Simulation summary

The initial uptake of MoCl5 after the inhibitor bis(dimethylamino)dimethylsilane (100 Pa; a layer with a one-molecule gap in each cell wherever it stays) on bare Co(0001) vs. a-SiO2 (4.1 OH/nm²) (precursor supplied at 10 Pa) was studied in transition-state theory on r2SCAN+rVV10 (no better than guessing on published processes) (remark: this method missed its lab check on sticking probabilities; first steps on ideal surfaces, not a film's selectivity; one patch of a glass that a learned potential made; the slab has a lower form; this approach missed its lab check on selectivity), where its log10(R_Co(0001)/R_SiO2) for uptake at 250 °C equals 4.9.